orthorhombic SSeSn (space group Ima2), Ima2 order with 57% unlike pairs | rVV10 | ΔE relative to the Ima2 ordered structure (71% unlike pairs) -2.486 meV/atom